| Formula | Space group | System | Theory | Remark | Result |
|---|---|---|---|---|---|
| ZnCdS2 | - | (11-20) surface slab, about 8 Å thick, orientation given in the ordered crystal's axes, with selenium in place of the outermost sulfur | PBEsol | - | electron affinity 3.91 eV |
| In3P2As | Cm | - | LAK | doubtful: it includes the strain energy of another functional's geometry | formation energy -0.43 eV per atom |
| NiPtGeSi | Pm | neutral nickel on the germanium site (8-fold site), 32 atoms per supercell, pure elements as reference | r2SCAN | doubtful: it includes the strain energy of another functional's geometry | formation energy 1.06 eV |
| BiSb3Te6 | Pm | sheet, 2 layers | PBE+D3(BJ) | - | electron affinity 4.30 eV |
| GaAlO3 | R-3 | Hg substituting for Ga, 1 in 8 | PBEsol | - | net spin moment of the cell 1 μB; largest spin moment on one atom 0.178 μB |
| GaIn3Sb4 | P-43m | - | PBEsol | - | volume 33.1 Å³ per atom |
| AlBN2 | P3m1 | biaxially strained by -1% in the (0001) plane | PBE0@PBE | - | calculated widest gap near the Fermi level 6.019 eV; calculated gap between filled and empty levels 6.019 eV |
| (11-20) ScLaH4 surface | R-3m | film thickness 7.3 Å | PBE | - | surface energy 0.71 J/m² |
| ScCdInO4 | R3m | - | MACE-MPA-0 (machine-learned potential) | - | elastic constant C44 25.29 GPa; Poisson's ratio (Hill average) 0.374; longitudinal speed of sound in a polycrystal 5.575 km/s; transverse speed of sound in a polycrystal 2.497 km/s; elastic Debye temperature 346.2 K |
| LaYO3 (lanthanum yttriate) | P3m1 | (11-20) facet, film thickness 7.6 Å | PBEsol | - | ionization energy 4.23 eV |
| (110) Re2MoTi surface | Fm-3m | film thickness 11.0 Å | PBEsol | - | work function 4.76 eV |
| In2SeS | R3m | atomically thin sheet, layer count 3 | r²SCAN+D3(BJ) | - | cleavage energy 0.27 J/m² |